Simulation summary

Task: estimate the DD-PBE0 on HSE06 geometries result for phosphorus on the silicon site complexed with nitrogen on the oxygen site in α-quartz SiO2 (charge -1, spin 1/2, about C1 symmetry, nucleus: P with 1 N at 1.56 Å and 3 O at 1.65 to 1.79 Å, part of the defect and with the most spin) (remark: this charge is never the stable one).
Answer: integrated spin magnetization in the atom's Voronoi volume 0.499 electrons

Task: estimate the PBEsol on HSE06 geometries result for the fluorine interstitial complexed with a carbon substitutional in diamond cubic Si (charge 0, spin 1/2, about Cs symmetry, nucleus: F with 2 Si at 1.75 to 1.83 Å, part of the defect, 1.83 Å from the atom with the most spin) (remark: this charge is never the stable one; probably depends on the cell's size).
Answer: integrated spin magnetization in the atom's Voronoi volume 0.015 electrons

Task: estimate the r2SCAN on HSE06 geometries result for a hafnium vacancy complexed with silicon on the hafnium site in baddeleyite-type HfO2 (charge -3, spin 1/2, about C1 symmetry, nucleus: Si with 4 O at 1.58 to 1.72 Å and 1 Hf at 2.84 Å, part of the defect, 3.41 Å from the atom with the most spin).
Answer: integrated spin magnetization in the atom's Voronoi volume 0.000 electrons

Task: estimate the r2SCAN on HSE06 geometries result for Mg on Ga's site in β-Ga2O3 (space group C2/m) (charge +1, spin 1, on the Ga site with 6 O at a mean 2.00 Å, about C1 symmetry, nucleus: Ga with 4 O at 1.81 to 1.90 Å, 3.34 Å from the atom with the most spin).
Answer: integrated spin magnetization in the atom's Voronoi volume -0.006 electrons

Task: estimate the HSE06 hybrid DFT result for germanium on the nitrogen site in wurtzite AlN (charge +2, spin 3/2, about C3v symmetry, nucleus: Al with 4 N at 1.85 to 1.94 Å and 1 Al at 2.61 Å, 4.63 Å from the atom with the most spin, mean of 3 alike).
Answer: integrated spin magnetization in the atom's Voronoi volume 0.009 electrons, s-orbital spin population in the atom's PAW sphere 0.001 electrons, net p-electron spin within the atom's projector augmented-wave sphere 0.004 electrons and d-projected spin magnetization within the atom's PAW sphere 0.002 electrons

Task: estimate the PBEsol on HSE06 geometries result for the hydrogen interstitial complexed with an oxygen vacancy in zircon-type HfSiO4 (charge -2, spin 1/2, about C1 symmetry, nucleus: Si with 3 O at 1.70 to 1.72 Å, 2.7 Å from the atom with the most spin).
Answer: integrated spin magnetization in the atom's Voronoi volume 0.093 electrons

Q: What does PBEsol on HSE06 geometries give for carbon on the silicon site complexed with boron on the silicon site in beta-Si3N4 (charge +1, spin 1, about Cs symmetry, nucleus: Si with 4 N at 1.73 to 1.75 Å, 3.15 Å from the atom with the most spin, mean of 2 alike)?
A: The integrated spin magnetization in the atom's Voronoi volume is 0.003 electrons.

Q: What does HSE06 hybrid DFT give for the hydrogen interstitial complexed with an arsenic vacancy in zinc-blende GaAs (charge -1, spin 1/2, about C1 symmetry, nucleus: Ga with 3 As at 2.48 to 2.50 Å and 1 H at 2.56 Å, with the most spin) (remark: this charge is never the stable one)?
A: The integrated spin magnetization in the atom's Voronoi volume is 0.360 electrons, the s-orbital spin population in the atom's PAW sphere is 0.144 electrons, the net p-electron spin within the atom's projector augmented-wave sphere is 0.171 electrons and the d-projected spin magnetization within the atom's PAW sphere is -0.001 electrons.

Task: estimate the r2SCAN on HSE06 geometries result for a vacancy of C next to a vacancy of C in 3C-SiC (space group F-43m) (3C polytype, charge +1, spin 1/2, about Cs symmetry, nucleus: C with 4 Si at 1.87 to 1.90 Å, 1.87 Å from the atom with the most spin, mean of 2 alike, the lower in isotropic coupling's size of 2 such).
Answer: integrated spin magnetization in the atom's Voronoi volume 0.020 electrons

Q: What does HSE06 hybrid DFT give for Cu on Si's site in Si2N2O (space group Cmc21) (charge -2, spin 1/2, about C1 symmetry, nucleus: Si with 1 O at 1.57 Å and 3 N at 1.74 to 1.75 Å, 3.02 Å from the atom with the most spin)?
A: The integrated spin magnetization in the atom's Voronoi volume is 0.004 electrons, the s-orbital spin population in the atom's PAW sphere is 0.001 electrons, the net p-electron spin within the atom's projector augmented-wave sphere is 0.002 electrons and the d-projected spin magnetization within the atom's PAW sphere is 0.002 electrons.

Task: estimate the r2SCAN on HSE06 geometries result for an oxygen vacancy complexed with nitrogen on the oxygen site in m-ZrO2 (charge 0, spin 1/2, on the O site with 4 Zr at a mean 2.21 Å and the O site with 3 Zr at a mean 2.09 Å, about C1 symmetry, nucleus: Zr with 7 O at 2.06 to 2.28 Å, 3.39 Å from the atom with the most spin).
Answer: integrated spin magnetization in the atom's Voronoi volume 0.007 electrons

Task: estimate the PBEsol on HSE06 geometries result for interstitial F next to interstitial F in InGaZnO4 (space group P2/m) (Ga and Zn ordered in rows, charge -1, spin 1/2, about Cs symmetry, nucleus: Zn with 6 O at 2.00 to 2.29 Å, 2.24 Å from the atom with the most spin) (remark: this charge is never the stable one).
Answer: integrated spin magnetization in the atom's Voronoi volume 0.022 electrons

Task: estimate the r2SCAN on HSE06 geometries result for a lanthanum vacancy complexed with nitrogen on the oxygen site in hexagonal La2O3 (charge +1, spin 1/2, on the O site with 4 La at a mean 2.39 Å, about C1 symmetry, nucleus: La with 7 O at 2.36 to 2.67 Å, 3.93 Å from the atom with the most spin).
Answer: integrated spin magnetization in the atom's Voronoi volume 0.006 electrons

Q: What does DD-PBE0 on HSE06 geometries give for Fe on Sn's site in rutile SnO2 (space group P42/mnm) (charge +1, spin 3/2, about D2h symmetry, nucleus: Sn with 6 O at 2.05 to 2.15 Å, 3.72 Å from the atom with the most spin, mean of 4 alike) (remark: the ground state is unsure)?
A: The integrated spin magnetization in the atom's Voronoi volume is 0.002 electrons.

Task: estimate the r2SCAN on HSE06 geometries result for a zinc vacancy complexed with magnesium on the zinc site in zincite (ZnO) (charge -1, spin 1/2, about Cs symmetry, nucleus: Zn with 4 O at 1.96 to 1.99 Å, 4.81 Å from the atom with the most spin, mean of 2 alike).
Answer: integrated spin magnetization in the atom's Voronoi volume 0.003 electrons

Task: estimate the r2SCAN on HSE06 geometries result for B on C's site next to a vacancy of C in C (space group Fd-3m) (charge -1, spin 1, about C3v symmetry, nucleus: C with 4 C at 1.54 to 1.56 Å, 2.46 Å from the atom with the most spin, mean of 3 alike).
Answer: integrated spin magnetization in the atom's Voronoi volume 0.030 electrons

Task: estimate the HSE06 hybrid DFT result for Cu on Ga's site in wurtzite GaN (space group P63mc) (charge 0, spin 1, about Cs symmetry, nucleus: Ga with 4 N at 1.94 to 1.96 Å, 3.23 Å from the atom with the most spin).
Answer: integrated spin magnetization in the atom's Voronoi volume 0.001 electrons, s-orbital spin population in the atom's PAW sphere -0.002 electrons and d-projected spin magnetization within the atom's PAW sphere 0.004 electrons

Task: estimate the r2SCAN on HSE06 geometries result for a phosphorus interstitial in zinc-blende InP (charge +2, spin 1/2, about C3v symmetry, nucleus: In with 4 P at 2.53 to 2.75 Å, 5.04 Å from the atom with the most spin, mean of 3 alike) (remark: this charge is never the stable one).
Answer: integrated spin magnetization in the atom's Voronoi volume 0.006 electrons

Task: estimate the HSE06 hybrid DFT result for copper on the silicon site in zinc-blende SiGe (space group F-43m, cubic) (an ordered alloy, charge -2, spin 1/2, about Cs symmetry, nucleus: Si with 4 Ge at 2.41 Å, 2.41 Å from the atom with the most spin, mean of 2 alike).
Answer: integrated spin magnetization in the atom's Voronoi volume 0.033 electrons, s-orbital spin population in the atom's PAW sphere 0.002 electrons, net p-electron spin within the atom's projector augmented-wave sphere 0.008 electrons and d-projected spin magnetization within the atom's PAW sphere 0.002 electrons